Task: estimate the DFT (r2SCAN) result for the (001) surface of YIrGa in Pnma (3.8 Å film).
Answer: work function 2.72 eV

Task: estimate the DFT (PBEsol) result for the (110) surface of VW2GeSi5 in I4mm (9.0 Å film).
Answer: work function 4.38 eV

Q: What does WC give for a (100) surface slab of Co2Pd2Ni5 (~10 Å thick, indexed on the ordered crystal's axes, outermost Co replaced by Fe)?
A: The work function is 3.87 eV.

Task: estimate the HSEsol result for a TiPt2CuAl2(110) slab in P2/m, monoclinic (t_film = 11.3 Å).
Answer: work function 4.50 eV

Q: What does DFT (PBEsol) give for a TiVO4(100) slab in Pmma, orthorhombic (t_film = 5.7 Å)?
A: The work function is 4.57 eV.

Q: What does DFT (PBEsol) give for the (110) surface of Co3Si in Cmcm (14.2 Å film)?
A: The work function is 4.42 eV.

Q: What does vdW-DF3-opt1 give for a RuIrCuAl(110) slab in P4mm, tetragonal (t_film = 8.1 Å)?
A: The work function is 5.06 eV.

Task: estimate the DFT (LDA) result for the (100) surface of Mg2ScZn in I4/mmm (6.8 Å film).
Answer: work function 3.83 eV

Task: estimate the DFT (r2SCAN) result for a PtAu3(11-20) slab in R-3m, rhombohedral (t_film = 7.1 Å).
Answer: work function 5.02 eV

Q: What does hybrid DFT (HSE06) give for the (110) surface of V5Sb4 in I4/m (20.7 Å film)?
A: The work function is 4.43 eV.

Q: What does r2SCAN+rVV10 give for a CoAu8(100) slab in I4/mmm, tetragonal (t_film = 17.4 Å) (remark: not the ground state)?
A: The work function is 5.03 eV.

Task: estimate the vdW-DF-cx result for a Sc2RhPd(110) slab in P4/mmm, tetragonal (t_film = 4.5 Å).
Answer: work function 3.13 eV

Q: What does DFT (PBEsol) give for a Mg6Rh2Pd(0001) slab in P-3m1, trigonal (t_film = 16.9 Å)?
A: The work function is 3.20 eV.

Q: What does hybrid DFT (HSE06) give for a (100) surface slab of Ca2AgIn (around 10 Å thick, {110} surface in the parent cubic setting, substitutional Sr on the outermost Ca sites)?
A: The work function is 2.89 eV.

Q: What does DFT (r2SCAN) give for a Cu2SbTe3(010) slab in Cc, monoclinic (t_film = 22.0 Å)?
A: The work function is 5.04 eV.

Q: What does DFT (PBEsol) give for a (100) surface slab of Zr2Nb (≈8 Å thick, Nb → V substitution at the outermost Nb sites)?
A: The work function is 3.41 eV.